First-principles data

compound  case  functional  remark  result
gaseous Zr(OH)  name: hydroxozirconium  ωB97M-V//ωB97X-D3(BJ)  not checked against measurements  vertical IE 6.22 eV; adiabatic IP 6.21 eV; vertical EA 0.28 eV; adiabatic electron affinity (EA_a) 0.44 eV; negative-ion vertical detachment energy 0.59 eV
gaseous GeBrI2  name: bromodiiodogermyl radical  ωB97M-V//ωB97X-D3(BJ)  not checked against measurements  vertical IE 8.55 eV; adiabatic IP 7.79 eV; adiabatic electron affinity (EA_a) 3.83 eV
gaseous As(tBu)Cl2  name: (tert-butyl)dichloroarsine  r²SCAN-D4//ωB97X-D3(BJ)  this method's mean absolute error is over its lab check's limit  vertical IE 9.00 eV
gaseous TeCl3  name: tellurium trichloride  B2GP-PLYP-D3(BJ)//ωB97X-D3(BJ)  not checked against measurements  vertical IE 9.21 eV; adiabatic IP 7.79 eV; vertical EA 2.96 eV; negative-ion vertical detachment energy 3.88 eV
gaseous RuMeF  name: fluoro(methyl)ruthenium  B2GP-PLYP-D3(BJ)//ωB97X-D3(BJ)  not checked against measurements; spin-contaminated  vertical IE 9.47 eV
gaseous W(CO)5(N2)  name: pentacarbonyl(dinitrogen)tungsten  B2GP-PLYP-D3(BJ)//ωB97X-D3(BJ)  not checked against measurements  vertical IE 8.37 eV; adiabatic IP 8.31 eV; vertical EA 0.40 eV; adiabatic electron affinity (anion is a weakly bound complex of fragments) 1.10 eV; vertical detachment energy (VDE) of the anion as a loosely bound fragment complex 2.33 eV
gaseous Mo(O)HCl  name: chlorohydridooxomolybdenum  CCSD(T)//ωB97X-D3(BJ)  not checked against measurements  vertical IE 9.68 eV; adiabatic ionization potential with rearrangement of the cation 8.68 eV; vertical EA 1.64 eV; adiabatic electron affinity (EA_a) 1.75 eV; negative-ion vertical detachment energy 1.76 eV
gaseous Si(SiMe3)Cl2  name: dichloro(trimethylsilyl)silicon  PBE0-D3(BJ)//ωB97X-D3(BJ)  not checked against measurements  vertical IE 7.69 eV; vertical EA 1.27 eV; adiabatic electron affinity (EA_a) 2.02 eV; negative-ion vertical detachment energy 2.62 eV
gaseous HfF4(OH2)  name: aquatetrafluorohafnium  B2GP-PLYP-D3(BJ)//ωB97X-D3(BJ)  not checked against measurements  vertical IE 14.24 eV; vertical EA 0.13 eV; adiabatic electron affinity (anion is a weakly bound complex of fragments) 0.11 eV; vertical detachment energy (VDE) of the anion as a loosely bound fragment complex 2.62 eV
gaseous Rh(MeCp)(C2H4)2  name: bis(ethylene)(methylcyclopentadienyl)rhodium  r²SCAN-D4//ωB97X-D3(BJ)  not checked against measurements  vertical IE 7.17 eV; adiabatic IP 6.69 eV
gaseous MoO2Cl2(NMe3)  name: dichlorodioxo(trimethylamine)molybdenum  B2GP-PLYP-D3(BJ)//ωB97X-D3(BJ)  not checked against measurements; spin-contaminated  vertical IE 10.91 eV
gaseous GeCl2(OMe2)  name: dichloro(dimethyl ether)germanium  r²SCAN-D4//ωB97X-D3(BJ)  not checked against measurements  vertical IE 9.17 eV; adiabatic IP 8.52 eV; adiabatic electron affinity (anion is a weakly bound complex of fragments) 1.11 eV; vertical detachment energy (VDE) of the anion as a loosely bound fragment complex 1.94 eV
gaseous Ti(NH2)2(NMe2)  name: diamido(dimethylamido)titanium  ωB97M-V//ωB97X-D3(BJ)  not checked against measurements  vertical IE 6.34 eV; adiabatic IP 6.17 eV
gaseous LaCl3(PH3)  name: trichloro(phosphine)lanthanum  r²SCAN-D4//ωB97X-D3(BJ)  not checked against measurements  vertical IE 9.90 eV; adiabatic IP 8.95 eV; vertical EA 0.56 eV; adiabatic electron affinity (EA_a) 1.11 eV; negative-ion vertical detachment energy 1.43 eV
gaseous GeH2(NHMe2)  name: (dimethylamine)dihydridogermanium  r²SCAN-D4//ωB97X-D3(BJ)  not checked against measurements  vertical IE 7.62 eV; adiabatic IP 7.00 eV; adiabatic electron affinity (anion is a weakly bound complex of fragments) 0.32 eV; vertical detachment energy (VDE) of the anion as a loosely bound fragment complex 1.59 eV
gaseous ScCl2I  name: dichloroiodoscandium  ωB97M-V//ωB97X-D3(BJ)  not checked against measurements  vertical IE 9.97 eV; adiabatic IP 9.65 eV; adiabatic electron affinity (EA_a) 2.11 eV